{"compound": "ZrTi2S6", "space_group": "R-3", "method": "r²SCAN+rVV10", "static dielectric constant": 72}
{"compound": "KCuThS₃", "space_group": "Cmcm", "method": "r2SCAN", "static dielectric constant": 12}
{"compound": "cubic K₂LiAlF₆", "method": "r²SCAN+rVV10", "static dielectric constant": 6}
{"compound": "CaZn2P2", "space_group": "P-3m1", "method": "r²SCAN+rVV10", "static dielectric constant": 17}
{"compound": "LiMgF₃", "space_group": "R3c", "method": "r2SCAN", "static dielectric constant": 7}
{"compound": "SrLa₄Ti₄O₁₅", "space_group": "P3c1", "method": "r2SCAN", "static dielectric constant": 59, "lab value": "SrLa4Ti4O15 (P-3c1): static permittivity 43.7 (ceramic, microwave frequency, 98.9% dense)"}
{"compound": "HgPt₄S₅", "space_group": "C2/c", "method": "r²SCAN+rVV10", "static dielectric constant": 15}
{"compound": "Ag₂InAlTe₄", "space_group": "I4̄", "method": "r²SCAN+rVV10", "static dielectric constant": 11}
{"compound": "TlPdPS₄", "space_group": "I4/mcm", "method": "r²SCAN+rVV10", "static dielectric constant": 9}
{"compound": "chalcopyrite-type ZnGeP₂", "method": "r2SCAN", "static dielectric constant": 12, "lab value": "static permittivity 11.48 (chalcopyrite)"}
{"compound": "LiDyTi₂O₆", "space_group": "R3", "method": "r2SCAN", "static dielectric constant": 40}
{"compound": "RbSr₃SbO₆", "space_group": "R3̄c", "method": "r2SCAN", "static dielectric constant": 17}